When the gas-phase reaction [Sn(OEt)2]2 → 2 Sn(OEt)2 is calculated with a collision-limit estimate on PBE0-D3(BJ) (remark: not checked against measurements), the log10 of an upper bound on the high-pressure rate constant in s⁻¹ (200 °C) is 1.9, the log10 of an upper bound on the high-pressure rate constant in s⁻¹ (300 °C) is 5.0 and the log10 of an upper bound on the high-pressure rate constant in s⁻¹ (400 °C) is 7.2. When the gas-phase reaction AlMe2(SMe) → AlMe2 + SMe is calculated with a collision-limit estimate on ωB97M(2)//PBE0-D3(BJ) (remark: not checked against measurements), the log10 of an upper bound on the high-pressure rate constant in s⁻¹ (200 °C) is -25.0, the log10 of an upper bound on the high-pressure rate constant in s⁻¹ (300 °C) is -17.6 and the log10 of an upper bound on the high-pressure rate constant in s⁻¹ (400 °C) is -12.3. When the gas-phase reaction SiEtF3 → SiF3 + Et is calculated with a collision-limit estimate on r²SCAN-D4//PBE0-D3(BJ) (remark: not checked against measurements), the log10 of an upper bound on the high-pressure rate constant in s⁻¹ (200 °C) is -21.7, the log10 of an upper bound on the high-pressure rate constant in s⁻¹ (300 °C) is -14.5 and the log10 of an upper bound on the high-pressure rate constant in s⁻¹ (400 °C) is -9.4. We ran a collision-limit estimate on PBE0-D3(BJ) on the gas-phase reaction BF(OH)2 → BF(OH) + OH (remark: not checked against measurements) and found that its log10 of an upper bound on the high-pressure rate constant in s⁻¹ (200 °C) is -47.9, its log10 of an upper bound on the high-pressure rate constant in s⁻¹ (300 °C) is -36.3 and its log10 of an upper bound on the high-pressure rate constant in s⁻¹ (400 °C) is -28.2. We ran a collision-limit estimate on CCSD(T)//PBE0-D3(BJ) on the gas-phase reaction HfCl3(NSi2H6) → HfCl3 + NSi2H6 (NSi2H6: disilylamido) (remark: not checked against measurements) and found that its log10 of an upper bound on the high-pressure rate constant in s⁻¹ (200 °C) is -34.4, its log10 of an upper bound on the high-pressure rate constant in s⁻¹ (300 °C) is -25.0 and its log10 of an upper bound on the high-pressure rate constant in s⁻¹ (400 °C) is -18.4. When the gas-phase reaction TiCl4(PMe3) → TiCl4 + PMe3 is calculated with a collision-limit estimate on PBE0-D3(BJ) (remark: not checked against measurements), the log10 of an upper bound on the high-pressure rate constant in s⁻¹ (200 °C) is 8.4, the log10 of an upper bound on the high-pressure rate constant in s⁻¹ (300 °C) is 10.1 and the log10 of an upper bound on the high-pressure rate constant in s⁻¹ (400 °C) is 11.3. We ran a collision-limit estimate on CCSD(T)//PBE0-D3(BJ) on the gas-phase reaction GeH3Br → GeH3 + Br (remark: not checked against measurements) and found that its log10 of an upper bound on the high-pressure rate constant in s⁻¹ (200 °C) is -21.0, its log10 of an upper bound on the high-pressure rate constant in s⁻¹ (300 °C) is -14.5 and its log10 of an upper bound on the high-pressure rate constant in s⁻¹ (400 °C) is -9.9. When the gas-phase reaction Ge(NMe2) → Ge + NMe2 is calculated with a collision-limit estimate on r²SCAN-D4//PBE0-D3(BJ) (remark: not checked against measurements), the log10 of an upper bound on the high-pressure rate constant in s⁻¹ (200 °C) is -16.5, the log10 of an upper bound on the high-pressure rate constant in s⁻¹ (300 °C) is -10.7 and the log10 of an upper bound on the high-pressure rate constant in s⁻¹ (400 °C) is -6.6. We ran a collision-limit estimate on ωB97M(2)//PBE0-D3(BJ) on the gas-phase reaction [Mg(acac)2]2 → 2 Mg(acac)2 (acac: acetylacetonato) (remark: not checked against measurements) and found that its log10 of an upper bound on the high-pressure rate constant in s⁻¹ (200 °C) is 5.7, its log10 of an upper bound on the high-pressure rate constant in s⁻¹ (300 °C) is 8.1 and its log10 of an upper bound on the high-pressure rate constant in s⁻¹ (400 °C) is 9.8. We ran a collision-limit estimate on CCSD(T)//PBE0-D3(BJ) on the gas-phase reaction SiHEt3 → SiHEt2 + Et (remark: not checked against measurements) and found that its log10 of an upper bound on the high-pressure rate constant in s⁻¹ (200 °C) is -19.5, its log10 of an upper bound on the high-pressure rate constant in s⁻¹ (300 °C) is -12.5 and its log10 of an upper bound on the high-pressure rate constant in s⁻¹ (400 °C) is -7.6. We ran a collision-limit estimate on r²SCAN-D4//PBE0-D3(BJ) on the gas-phase reaction W(CO)5(PEt3) → W(CO)5 + PEt3 (remark: not checked against measurements) and found that its log10 of an upper bound on the high-pressure rate constant in s⁻¹ (200 °C) is -5.4, its log10 of an upper bound on the high-pressure rate constant in s⁻¹ (300 °C) is -1.0 and its log10 of an upper bound on the high-pressure rate constant in s⁻¹ (400 °C) is 2.1. When the gas-phase reaction AlH2F → AlH2 + F is calculated with a collision-limit estimate on ωB97M-V//PBE0-D3(BJ) (remark: not checked against measurements), the log10 of an upper bound on the high-pressure rate constant in s⁻¹ (200 °C) is -56.4, the log10 of an upper bound on the high-pressure rate constant in s⁻¹ (300 °C) is -43.6 and the log10 of an upper bound on the high-pressure rate constant in s⁻¹ (400 °C) is -34.6.